Simulation summary

## a-SiO₂ (4.1 OH/nm²), reaction O-[C3H9Si]* + TaCl5 → O-TaCl4* + [C3H9Si]Cl at a full inhibitor layer of (dimethylamino)trimethylsilane (bound by SiMe3(NMe2) + H* → SiC3H9* + C2H7N; 2.8 per nm²), 1.45 nm² cell, gas at 10 Pa
transition-state theory on ωB97M-V//r²SCAN+rVV10 results
remark: not checked against measurements; an unconfirmed saddle; one patch of a glass that a learned potential made; the slab has a lower form; with estimated vibrations
Arrhenius activation energy of the reaction from the adsorbed state (400 °C): 1.38 eV
log10 of the rate constant of the reaction from the adsorbed state in s⁻¹ (400 °C): 4.1
log10 of the reverse rate constant in s⁻¹ (400 °C): 4.3
log10 of the reaction probability per collision (400 °C): -9.1

## amorphous Si₃N₄ film surface with NH₂ and NH site densities of 4.3 and 4.3 nm⁻², respectively, reaction C5H7O2* + H2 → Hacac + H* at a full inhibitor layer of acetylacetone (enol) (bound by Hacac + NH2* → C5H7O2* + NH3; 3.4 per nm²), 1.16 nm² cell, gas at 10 Pa
transition-state theory on ωB97M-V//r²SCAN+rVV10 results
remark: r2SCAN+rVV10 missed its lab check on layers' densities and losses; a higher saddle may lie on the way; its edge-sharing tetrahedra may be unusually reactive; one patch of a glass that a learned potential made; the slab has a lower form
Arrhenius activation energy of the reaction from the adsorbed state (250 °C): 2.28 eV
log10 of the rate constant of the reaction from the adsorbed state in s⁻¹ (250 °C): -11.5
log10 of the reverse rate constant in s⁻¹ (250 °C): -6.1
log10 of the reaction probability per collision (250 °C): -24.4